Relaxed structures from a DFT study of RuCl2(CO)3 adsorbed on Al/Ru-terminated RuAl(110)

They can include metastable forms and reference structures, such as a clean host or a free molecule. Learned potentials proposed many of the starting structures, and made any amorphous part.

A slab (Al32C3Cl2O3Ru33), relaxed in rev-vdW-DF2 with the first 32 atoms held:
73
Lattice="10.3674 0 0 -3.4558 9.7744 0 0 0 25" pbc="T T F"
Ru 0.864 1.222 6
Al 3.456 1.222 6
Ru 6.048 1.222 6
Al 8.639 1.222 6
Al 0 3.665 6
Ru 2.592 3.665 6
Al 5.184 3.665 6
Ru 7.776 3.665 6
Ru -0.864 6.109 6
Al 1.728 6.109 6
Ru 4.32 6.109 6
Al 6.912 6.109 6
Al -1.728 8.553 6
Ru 0.864 8.553 6
Al 3.456 8.553 6
Ru 6.048 8.553 6
Al 0 0 8.116
Ru 2.592 0 8.116
Al 5.184 0 8.116
Ru 7.776 0 8.116
Ru -0.864 2.444 8.116
Al 1.728 2.444 8.116
Ru 4.32 2.444 8.116
Al 6.912 2.444 8.116
Al -1.728 4.887 8.116
Ru 0.864 4.887 8.116
Al 3.456 4.887 8.116
Ru 6.048 4.887 8.116
Ru -2.592 7.331 8.116
Al 0 7.331 8.116
Ru 2.592 7.331 8.116
Al 5.184 7.331 8.116
Ru 0.862 1.219 10.189
Al 3.457 1.201 10.241
Ru 6.04 1.227 10.214
Al 8.644 1.233 10.215
Al -0.02 3.66 10.24
Ru 2.595 3.671 10.207
Al 5.19 3.652 10.248
Ru 7.766 3.665 10.21
Ru -0.856 6.104 10.214
Al 1.713 6.11 10.248
Ru 4.325 6.116 10.19
Al 6.904 6.102 10.228
Ru 0.867 8.543 10.21
Al 3.452 8.543 10.228
Al -1.719 8.56 10.215
Ru 6.049 8.554 10.21
Al 1.72 2.433 12.189
Al 3.489 4.934 12.179
Al 0.03 0.042 12.341
Al 6.956 2.397 12.301
Al 8.592 4.944 12.274
Al 5.17 7.311 12.319
Al -0.058 7.357 12.301
Ru 7.751 7.373 12.281
Al 1.797 9.749 12.274
Ru 4.368 9.765 12.281
Ru 2.631 0.036 12.407
Ru -0.843 2.493 12.407
Ru 6.04 4.834 12.404
Ru 2.544 7.306 12.404
Ru 4.325 2.443 12.551
Ru 0.862 4.892 12.552
C 4.654 3.925 13.985
C 2.15 5.696 13.984
Ru 2.706 3.827 14.409
Cl 3.271 1.166 14.466
Cl 0.009 3.473 14.466
O 5.661 4.406 14.536
O 2.267 6.805 14.536
C 3.014 4.267 16.243
O 3.249 4.604 17.318

A slab (Al32C3Cl2O3Ru33), relaxed in rev-vdW-DF2 with the first 32 atoms held:
73
Lattice="10.3674 0 0 -3.4558 9.7744 0 0 0 25" pbc="T T F"
Ru 0.864 1.222 6
Al 3.456 1.222 6
Ru 6.048 1.222 6
Al 8.639 1.222 6
Al 0 3.665 6
Ru 2.592 3.665 6
Al 5.184 3.665 6
Ru 7.776 3.665 6
Ru -0.864 6.109 6
Al 1.728 6.109 6
Ru 4.32 6.109 6
Al 6.912 6.109 6
Al -1.728 8.553 6
Ru 0.864 8.553 6
Al 3.456 8.553 6
Ru 6.048 8.553 6
Al 0 0 8.116
Ru 2.592 0 8.116
Al 5.184 0 8.116
Ru 7.776 0 8.116
Ru -0.864 2.444 8.116
Al 1.728 2.444 8.116
Ru 4.32 2.444 8.116
Al 6.912 2.444 8.116
Al -1.728 4.887 8.116
Ru 0.864 4.887 8.116
Al 3.456 4.887 8.116
Ru 6.048 4.887 8.116
Ru -2.592 7.331 8.116
Al 0 7.331 8.116
Ru 2.592 7.331 8.116
Al 5.184 7.331 8.116
Ru 0.863 1.222 10.212
Al 3.452 1.201 10.24
Ru 6.045 1.223 10.205
Al 8.643 1.221 10.225
Ru 2.6 3.66 10.207
Al 5.203 3.676 10.24
Ru 7.781 3.659 10.183
Ru -0.876 6.117 10.2
Ru 4.319 6.11 10.212
Al 6.889 6.105 10.227
Ru 0.872 8.55 10.183
Al 3.457 8.55 10.225
Ru 6.059 8.544 10.223
Al -1.732 8.575 10.227
Al 0.027 3.668 10.252
Al 1.734 6.083 10.252
Al 8.639 4.856 12.167
Al 0.029 7.342 12.167
Ru 7.737 0.028 12.296
Al 10.298 0.046 12.304
Al 1.803 2.421 12.28
Ru 4.367 2.41 12.291
Al 6.947 2.471 12.327
Al 3.502 4.824 12.28
Al 5.118 7.381 12.304
Al 1.714 9.731 12.327
Ru -0.805 2.485 12.369
Ru 6.086 4.941 12.418
Ru 2.573 7.261 12.369
Ru -0.901 9.721 12.418
Ru 7.715 7.374 12.517
Ru 0.85 4.897 12.621
C 7.417 5.832 13.909
C -1.298 8.168 13.909
Ru -0.974 6.187 14.357
Cl -0.287 3.676 14.485
Cl 1.622 6.376 14.485
O 6.504 5.366 14.605
O -1.163 9.185 14.605
C -1.492 6.553 16.164
O -1.812 6.78 17.245

A slab (Al32C3Cl2O3Ru33), relaxed in rev-vdW-DF2 with the first 32 atoms held:
73
Lattice="10.3674 0 0 -3.4558 9.7744 0 0 0 25" pbc="T T F"
Ru 0.864 1.222 6
Al 3.456 1.222 6
Ru 6.048 1.222 6
Al 8.639 1.222 6
Al 0 3.665 6
Ru 2.592 3.665 6
Al 5.184 3.665 6
Ru 7.776 3.665 6
Ru -0.864 6.109 6
Al 1.728 6.109 6
Ru 4.32 6.109 6
Al 6.912 6.109 6
Al -1.728 8.553 6
Ru 0.864 8.553 6
Al 3.456 8.553 6
Ru 6.048 8.553 6
Al 0 0 8.116
Ru 2.592 0 8.116
Al 5.184 0 8.116
Ru 7.776 0 8.116
Ru -0.864 2.444 8.116
Al 1.728 2.444 8.116
Ru 4.32 2.444 8.116
Al 6.912 2.444 8.116
Al -1.728 4.887 8.116
Ru 0.864 4.887 8.116
Al 3.456 4.887 8.116
Ru 6.048 4.887 8.116
Ru -2.592 7.331 8.116
Al 0 7.331 8.116
Ru 2.592 7.331 8.116
Al 5.184 7.331 8.116
Ru 0.859 1.221 10.216
Al 3.458 1.23 10.213
Ru 6.041 1.219 10.193
Al 8.641 1.185 10.22
Al 0.017 3.664 10.248
Ru 2.589 3.668 10.201
Al 5.171 3.661 10.24
Ru 7.777 3.669 10.202
Ru -0.858 6.12 10.191
Al 1.723 6.103 10.214
Ru 4.327 6.106 10.215
Al -1.73 8.544 10.234
Ru 6.063 8.538 10.23
Ru 0.871 8.551 10.213
Al 3.478 8.567 10.221
Al 6.897 6.106 10.25
Al 6.908 2.405 12.205
Al -1.7 4.927 12.177
Ru 2.622 0.002 12.283
Al 5.19 0.045 12.338
Al 1.769 2.416 12.294
Al 3.41 4.954 12.273
Al -0.03 7.329 12.333
Ru 2.549 7.372 12.272
Al 5.118 7.354 12.311
Al -3.414 9.769 12.325
Ru 7.83 0.041 12.399
Ru -0.826 2.494 12.416
Ru 4.322 2.503 12.396
Ru 0.876 4.882 12.4
Ru 7.729 7.29 12.42
Ru 6.043 4.873 12.535
C -0.571 3.787 13.949
C 7.378 5.617 13.971
Cl 5.111 3.556 14.447
Ru 7.828 3.697 14.379
O 0.407 4.329 14.493
O 7.493 6.718 14.541
Cl 7.637 1.09 14.619
C 8.233 4.023 16.224
O 8.515 4.279 17.309

A slab (Al32C3Cl2O3Ru33), relaxed in rev-vdW-DF2 with the first 32 atoms held:
73
Lattice="10.3674 0 0 -3.4558 9.7744 0 0 0 25" pbc="T T F"
Ru 0.864 1.222 6
Al 3.456 1.222 6
Ru 6.048 1.222 6
Al 8.639 1.222 6
Al 0 3.665 6
Ru 2.592 3.665 6
Al 5.184 3.665 6
Ru 7.776 3.665 6
Ru -0.864 6.109 6
Al 1.728 6.109 6
Ru 4.32 6.109 6
Al 6.912 6.109 6
Al -1.728 8.553 6
Ru 0.864 8.553 6
Al 3.456 8.553 6
Ru 6.048 8.553 6
Al 0 0 8.116
Ru 2.592 0 8.116
Al 5.184 0 8.116
Ru 7.776 0 8.116
Ru -0.864 2.444 8.116
Al 1.728 2.444 8.116
Ru 4.32 2.444 8.116
Al 6.912 2.444 8.116
Al -1.728 4.887 8.116
Ru 0.864 4.887 8.116
Al 3.456 4.887 8.116
Ru 6.048 4.887 8.116
Ru -2.592 7.331 8.116
Al 0 7.331 8.116
Ru 2.592 7.331 8.116
Al 5.184 7.331 8.116
Ru 0.857 1.222 10.194
Al 3.472 1.215 10.246
Ru 6.038 1.214 10.219
Al 8.642 1.232 10.243
Al -0.018 3.675 10.23
Ru 2.587 3.662 10.208
Al 5.206 3.661 10.232
Ru 7.785 3.668 10.209
Ru -0.852 6.105 10.217
Al 1.726 6.117 10.228
Ru 4.326 6.109 10.188
Al 6.913 6.107 10.224
Al -1.733 8.542 10.172
Ru 0.878 8.549 10.223
Al 3.46 8.537 10.239
Ru 6.044 8.56 10.207
Al 1.716 2.402 12.184
Al 3.502 4.889 12.191
Al -0.007 0.053 12.337
Al 6.967 2.383 12.28
Al 8.583 4.968 12.312
Al -0.039 7.338 12.309
Al 5.193 7.287 12.339
Ru -2.595 7.414 12.28
Al 1.781 9.741 12.32
Ru 4.346 9.736 12.3
Ru 2.618 0.01 12.397
Ru -0.848 2.519 12.411
Ru 6.041 4.822 12.387
Ru 2.571 7.276 12.404
Ru 4.316 2.446 12.523
Ru 0.818 4.919 12.507
C 3.172 1.308 13.797
C 0.542 3.406 13.943
C 2.198 5.695 13.92
Ru 2.477 3.754 14.311
Cl 5.171 3.806 14.453
O -0.374 2.883 14.581
O 2.355 6.742 14.558
O 2.916 1.556 14.967
Cl 2.139 4.216 16.538

A slab (Al32C3Cl2O3Ru33), relaxed in rev-vdW-DF2 with the first 32 atoms held:
73
Lattice="10.3674 0 0 -3.4558 9.7744 0 0 0 25" pbc="T T F"
Ru 0.864 1.222 6
Al 3.456 1.222 6
Ru 6.048 1.222 6
Al 8.639 1.222 6
Al 0 3.665 6
Ru 2.592 3.665 6
Al 5.184 3.665 6
Ru 7.776 3.665 6
Ru -0.864 6.109 6
Al 1.728 6.109 6
Ru 4.32 6.109 6
Al 6.912 6.109 6
Al -1.728 8.553 6
Ru 0.864 8.553 6
Al 3.456 8.553 6
Ru 6.048 8.553 6
Al 0 0 8.116
Ru 2.592 0 8.116
Al 5.184 0 8.116
Ru 7.776 0 8.116
Ru -0.864 2.444 8.116
Al 1.728 2.444 8.116
Ru 4.32 2.444 8.116
Al 6.912 2.444 8.116
Al -1.728 4.887 8.116
Ru 0.864 4.887 8.116
Al 3.456 4.887 8.116
Ru 6.048 4.887 8.116
Ru -2.592 7.331 8.116
Al 0 7.331 8.116
Ru 2.592 7.331 8.116
Al 5.184 7.331 8.116
Ru 0.871 1.217 10.207
Al 3.474 1.23 10.241
Ru 6.053 1.216 10.184
Ru 2.592 3.665 10.212
Al 5.161 3.662 10.227
Ru 7.764 3.674 10.2
Ru -0.856 6.106 10.183
Al 1.729 6.104 10.225
Ru 4.331 6.102 10.223
Al 6.908 6.132 10.226
Al -1.729 8.533 10.24
Ru 0.865 8.553 10.205
Al 3.461 8.554 10.225
Ru 6.048 8.552 10.212
Al 8.666 1.224 10.252
Al 0.007 3.64 10.252
Al 6.911 2.414 12.168
Al -1.699 4.899 12.167
Al 5.218 0.029 12.327
Al 1.774 2.381 12.281
Al 3.389 4.938 12.303
Al -0.014 7.289 12.326
Ru 2.552 7.359 12.295
Al 5.114 7.378 12.304
Ru -0.817 9.742 12.292
Al -3.382 9.753 12.281
Ru 7.834 0.041 12.371
Ru 4.359 2.498 12.417
Ru 0.845 4.818 12.37
Ru 7.738 7.278 12.416
Ru 5.986 4.932 12.516
Ru 9.489 2.454 12.623
C 5.687 3.393 13.908
C 7.344 5.73 13.905
Ru 7.664 3.748 14.358
Cl 8.347 1.235 14.485
Cl -0.106 3.933 14.486
O 4.774 2.927 14.604
O 7.478 6.746 14.601
C 7.13 4.13 16.156
O 6.79 4.372 17.227
